| compound | case | method | remark | result |
|---|---|---|---|---|
| gaseous Mg(OAc)2 | name: bis(acetato)magnesium | G0W0@ωB97X-D3(BJ)//ωB97X-D3(BJ) | not checked against measurements | binding energy of occupied level 2 (counted from the highest, with levels of like energy grouped) 11.8 eV; binding energy of occupied level 3 (counted from the highest, with levels of like energy grouped) 12.5 eV; binding energy of occupied level 4 (counted from the highest, with levels of like energy grouped) 14.0 eV; binding energy of occupied level 5 (counted from the highest, with levels of like energy grouped) 14.6 eV; binding energy of occupied level 6 (counted from the highest, with levels of like energy grouped) 16.2 eV; binding energy of occupied level 7 (counted from the highest, with levels of like energy grouped) 16.5 eV |
| gaseous BaF2 | name: barium difluoride | G0W0@ωB97X-D3(BJ)//ωB97X-D3(BJ) | not checked against measurements | binding energy of occupied level 2 (counted from the highest, with levels of like energy grouped) 11.7 eV; binding energy of occupied level 3 (counted from the highest, with levels of like energy grouped) 12.1 eV; binding energy of occupied level 4 (counted from the highest, with levels of like energy grouped) 32.1 eV |
| gaseous SnF(NH2)3 | name: triamidofluorotin | G0W0@ωB97X-D3(BJ)//ωB97X-D3(BJ) | not checked against measurements | binding energy of occupied level 2 (counted from the highest, with levels of like energy grouped) 13.3 eV; binding energy of occupied level 3 (counted from the highest, with levels of like energy grouped) 14.1 eV; binding energy of occupied level 4 (counted from the highest, with levels of like energy grouped) 14.5 eV; binding energy of occupied level 5 (counted from the highest, with levels of like energy grouped) 16.7 eV; binding energy of occupied level 6 (counted from the highest, with levels of like energy grouped) 17.4 eV; binding energy of occupied level 7 (counted from the highest, with levels of like energy grouped) 26.7 eV |
| gaseous SnFCl | name: chlorofluorotin | G0W0@ωB97X-D3(BJ)//ωB97X-D3(BJ) | not checked against measurements | binding energy of occupied level 2 (counted from the highest, with levels of like energy grouped) 11.8 eV; binding energy of occupied level 3 (counted from the highest, with levels of like energy grouped) 11.9 eV; binding energy of occupied level 4 (counted from the highest, with levels of like energy grouped) 13.8 eV; binding energy of occupied level 5 (counted from the highest, with levels of like energy grouped) 14.0 eV; binding energy of occupied level 6 (counted from the highest, with levels of like energy grouped) 14.2 eV; binding energy of occupied level 7 (counted from the highest, with levels of like energy grouped) 16.7 eV |
| gaseous Te(vinyl)Cl | name: chloro(vinyl)tellurium | G0W0@ωB97X-D3(BJ)//ωB97X-D3(BJ) | not checked against measurements | binding energy of occupied level 2 (counted from the highest, with levels of like energy grouped) 11.0 eV; binding energy of occupied level 3 (counted from the highest, with levels of like energy grouped) 11.1 eV; binding energy of occupied level 4 (counted from the highest, with levels of like energy grouped) 12.3 eV; binding energy of occupied level 5 (counted from the highest, with levels of like energy grouped) 12.4 eV; binding energy of occupied level 6 (counted from the highest, with levels of like energy grouped) 13.0 eV; binding energy of occupied level 7 (counted from the highest, with levels of like energy grouped) 14.9 eV |
| gaseous SnCl2(SMe2) | name: dichloro(dimethyl sulfide)tin | G0W0@ωB97X-D3(BJ)//ωB97X-D3(BJ) | not checked against measurements | binding energy of occupied level 2 (counted from the highest, with levels of like energy grouped) 10.5 eV; binding energy of occupied level 3 (counted from the highest, with levels of like energy grouped) 10.9 eV; binding energy of occupied level 4 (counted from the highest, with levels of like energy grouped) 11.4 eV; binding energy of occupied level 5 (counted from the highest, with levels of like energy grouped) 12.0 eV; binding energy of occupied level 6 (counted from the highest, with levels of like energy grouped) 12.8 eV; binding energy of occupied level 7 (counted from the highest, with levels of like energy grouped) 13.9 eV |
| gaseous SnCl2(py) | name: dichloro(pyridine)tin | G0W0@ωB97X-D3(BJ)//ωB97X-D3(BJ) | not checked against measurements | binding energy of occupied level 2 (counted from the highest, with levels of like energy grouped) 10.3 eV; binding energy of occupied level 3 (counted from the highest, with levels of like energy grouped) 10.7 eV; binding energy of occupied level 4 (counted from the highest, with levels of like energy grouped) 10.8 eV; binding energy of occupied level 5 (counted from the highest, with levels of like energy grouped) 11.1 eV; binding energy of occupied level 6 (counted from the highest, with levels of like energy grouped) 11.5 eV; binding energy of occupied level 7 (counted from the highest, with levels of like energy grouped) 11.9 eV |